Simulation summary

scalar-relativistic r2SCAN gives an isolated pair of neutral Li and Ar atoms (lowest electronic state found, spin-unrestricted) a net number of unpaired electrons at 0.6 Å of 1, a net number of unpaired electrons at 0.7 Å of 1, a net number of unpaired electrons at 0.8 Å of 1, a net number of unpaired electrons at 0.9 Å of 1, a net number of unpaired electrons at 1 Å of 1 and a net number of unpaired electrons at 1.1 Å of 1.
scalar-relativistic ωB97M-V gives the As–Ru pair (neutral atoms, isolated) (spin-polarized (unrestricted), lowest state found) (remark: unlike r2SCAN's) a net number of unpaired electrons at 0.8 Å of 1 and a net number of unpaired electrons at 2 Å of 1.
scalar-relativistic LDA predicts that the Mo–Ru pair (neutral atoms, isolated) (spin-polarized (unrestricted), lowest state found) (remark: unlike r2SCAN's) has a net number of unpaired electrons at 0.4 Å of 0.00, a net number of unpaired electrons at 0.45 Å of 2, a net number of unpaired electrons at 0.6 Å of 2, a net number of unpaired electrons at 0.7 Å of 2 and a net number of unpaired electrons at 1.1 Å of 2.
scalar-relativistic r2SCAN predicts that the Si–Tl pair (neutral atoms, isolated) (spin-polarized (unrestricted), lowest state found) has a net number of unpaired electrons at 0.6 Å of 1, a net number of unpaired electrons at 0.7 Å of 1, a net number of unpaired electrons at 0.8 Å of 1, a net number of unpaired electrons at 0.9 Å of 1, a net number of unpaired electrons at 1 Å of 1 and a net number of unpaired electrons at 1.1 Å of 1.